Simulation summary

Calculations on a neutral native Sb interstitial in Sr2Sb2O2S3 (C2/m, monoclinic) (relative to the pure elements, supercell of 27 atoms) with HSE06 yield a defect formation energy of 3.23 eV.